Within HSE06 ΔSCF on r2SCAN geometries, a defect pair of a C substitutional on O and a N substitutional on O (CO–NO) in alpha-Al2O3 (space group R-3c) (charge +3, atom: N with 1 C at 1.29 Å and 3 Al at 1.93 to 2.15 Å, part of the defect) (remark: such values missed their lab check) is found to have a core-level N 1s binding-energy shift (relative to N on O's site at charge -1) of 5.53 eV.

The reaction Zn(PEt3)* + PEt3(g) → Zn(PEt3)2* at a top Zn atom (originally bonded to 4 F and 1 O) on fluorinated wurtzite ZnO(10-10), with 11.9 F per nm² (1.34 nm² cell) was studied in r2SCAN+rVV10 (remark: not checked against measurements; a state may be metastable; crowded by its periodic images; the surface is metastable, as it has a lower form), where its reaction energy of the ligand's uptake equals -1.70 eV.

Within PBE0-D3(BJ)//ωB97X-D3(BJ), the gas-phase abstraction Ir(EtCp)(chd) + H → Ir(cyclo[C(CHCH3)CHCHCHCH])(chd) + H2 (chd: 1,3-cyclohexadiene) (remark: the same calculation in ωB97M-V missed its lab check on transition metals' reaction enthalpies) is found to have a reaction enthalpy at 298 K of -56.3 kJ/mol.

Within HISS, interstitial H in amorphous InGaZnO4 (168-atom sample no. 4, Fermi level at the conduction band minimum, against ½H2) (remark: a learned potential made the glass; the activation energy is too high, to judge by measurements) is found to have a lowest formation energy plus long-range migration barrier (charge +1) of 0.80 eV.

Within CCSD(T)//ωB97X-D3(BJ), the gas-phase reaction WF6 + Si(OSiH3)3 → WF5 + SiF(OSiH3)3 (second reactant: a molecular model of an E′ centre, which is a threefold Si with an unpaired electron; surface modeled: silica) (remark: not checked against measurements; strong spin-orbit coupling is left out) is found to have a reaction enthalpy at 298 K of -193.4 kJ/mol.

The reaction O-MoCl4* + H2O + H2O → O-MoCl3(OH)* + HCl + H2O (co-reactant's ligand exchange; following O-H* + MoCl5 → O-MoCl4* + HCl; the grafted Mo is bonded to one O of the surface) on α-cristobalite SiO2(101) with 4.9 Q3 silanols (single Si-OH) per nm² (1.63 nm² cell) was studied in HSE06-D3(BJ)//r2SCAN+rVV10 with a CCSD(T) cluster correction (remark: r2SCAN+rVV10 missed its lab check on barriers; the saddle may be that of another motion), where its activation barrier (from an intermediate) equals 0.76 eV, its transition-state energy (relative to the separated reactants) equals -0.69 eV, its reverse barrier (from an intermediate) equals 0.47 eV and its overall barrier (largest rise from any state to a later one, desorption included) equals 1.54 eV.

Within r2SCAN-D4//ωB97X-D3(BJ), the process SiH(OSiH3)(g) + e⁻ → SiH(g) + SiH3O⁺(g, rearranged) + 2e⁻ (remark: not checked against measurements) is found to have a thermochemical threshold energy at 0 K of 11.43 eV.

A Si atom (bonded to O and 3 C) of intact adsorbed SiMe3(OH) on Si-terminated bare CoSi2(111) surface (outermost trilayer Si-Co-Si) (coverage 0.91 per nm²) was studied in r2SCAN on r2SCAN+rVV10 geometries (remark: the hole is probably overscreened in this small cell), where its Bader charge of Si (with the core hole, counting its charge) equals 2.10 e and its adsorbate's gain of Bader electrons with the core hole (which overstates the charge transfer) equals 0.40.